First-principles data

Calculations on orthorhombic B₃P₂Sb (Imm2) (+2.4% strain applied along the [100] axis) with DFT-r2SCAN yield a volume per atom of 13.8 Å^3/atom.

With SCAN0, we obtain for layered LiCoO2 (R-3m) (+1.2% uniaxial strain along [1-100]) a theoretical E_g^dir of 5.943 eV.